Simulation summary

[HISS] Rb3BAs2 (No. 15), (110)-oriented surface, 19.5 Å thick layer: computed Eg (direct) = 1.986 eV
[HSE06 hybrid DFT] HfPd2Au6 (No. 12), (100)-oriented surface, 11.7 Å thick layer: work function Φ = 4.55 eV
[r2SCAN meta-GGA] NpAsTe (No. 129), (100)-oriented surface, 8.1 Å thick layer (remark: doubtful: the cell isn't fully relaxed): D(E) averaged from about 0.2 eV below to about 0.2 eV above EF = 0.352 states/eV per atom, spin polarization near the Fermi level = 81.14 %, maximum local spin moment = 3.702 μ_B
[BEEF-vdW] CaBi2F8, film, in (100) orientation,, film thickness ~8 Å, plane indexed on the ordered lattice: computed energy gap = 4.25 eV